Calculated properties

InAl2Sb3 [P3m1], +0.5% strain applied along the [0001] axis | PBE+D3 | elastic strain energy: 0.210 meV atom⁻¹ | uniaxial stress σ (positive in tension): 0.424 GPa
MnTi2O4 [Fd-3m], +3% uniaxial strain along [001], other dimensions held | PET-OMat-S (machine-learned potential) | elastic strain energy: 5.589 meV atom⁻¹ | uniaxial stress σ (positive in tension): 5.340 GPa
CsTlAs2F12 [P-1], -3.6% equibiaxial strain in (001) | PBE | elastic strain energy: 4.279 meV atom⁻¹ | mean biaxial stress (tension positive): -0.818 GPa
ordered Cd0.2Hg0.8S [I-4m2], +4.5% strain along [110], no Poisson relaxation | LDA | elastic strain energy: 11.56 meV atom⁻¹ | uniaxial stress σ (positive in tension): 3.277 GPa
BSb, nanosheet, biaxial strain ε∥ = +2.4% | PET-MAD-S 1.6 (machine-learned potential) | elastic strain energy: 27.25 meV atom⁻¹ | average in-plane stress σ2D (+ tensile, − compressive): 2.865 N/m
high quartz (SiO2), -0.8% equibiaxial strain in (0001) | PBEsol | elastic strain energy: 0.888 meV atom⁻¹ | mean biaxial stress (tension positive): -1.120 GPa
W2MoO9 [Cmmm], -2% strain applied along the [100] axis | PET-OMat-S (machine-learned potential) | elastic strain energy: 6.687 meV atom⁻¹ | uniaxial stress σ (positive in tension): -6.951 GPa
Bi2Sb4SeTe8 [Cm], +1.5% equibiaxial strain in (100) | r2SCAN+D3(BJ) | elastic strain energy: 2.039 meV atom⁻¹ | mean biaxial stress (tension positive): 0.648 GPa
ordered Sn0.5Ge0.25Si0.25 [Pmm2], -1% strain applied along the [001] axis | PBE | elastic strain energy: 0.564 meV atom⁻¹ | uniaxial stress σ (positive in tension): -0.600 GPa
GaAl4P2Sb3 [R3m], -2.25% equibiaxial strain in (10-10) | PET-MAD-S 1.6 (machine-learned potential) | elastic strain energy: 10.41 meV atom⁻¹ | mean biaxial stress (tension positive): -2.927 GPa
RuRhCo2 [Cmmm], +1.6% equibiaxial strain in (001) | r2SCAN+rVV10 (remark: doubtful) | elastic strain energy: 7.108 meV atom⁻¹ | mean biaxial stress (tension positive): 5.644 GPa
Sr2HfTiO6 [Pmm2], +3% equibiaxial strain in (001) | MACE-MPA-0 (machine-learned potential) | elastic strain energy: 23.23 meV atom⁻¹ | mean biaxial stress (tension positive): 8.855 GPa